First-principles data

At the DFT (r2SCAN) level, an arsenic dangling bond with two Ga neighbours and one Al neighbour plus an added H atom, near an Al2O3/GaAs(001) (As-terminated) interface (1.0 Å into GaAs from its As-terminated (001) underside, which forms interface 2 with Al2O3) (remark: one site in one model; shallow levels aren't counted; a lower structure may be missing) shows a sole stable charge state within the GaAs band gap of 0.00 e.